First-principles data

Crystal; Case; Functional; Si-F distance at the transition state (a bond that the reaction forms) [Å]; N-C distance at the transition state (a bond that the reaction forms) [Å]; Fluorine–carbon separation in the transition state for the bond that breaks [Å]; Silicon–nitrogen separation in the transition state for the bond that breaks [Å]; TS imaginary frequency (lower bound) [cm-1]
β-Si3N4(0001) with 6.0 F and 6.0 NH per nm²; "etch step (*N)SiF3 + COF2(g) → *N(COF) + SiF4(g) (COF2 breaking the last Si-N back bond; once the site has reacted with 2 HF), 1.50 nm² cell"; r2SCAN+rVV10; 1.96; 1.73; 1.55; 1.83; 268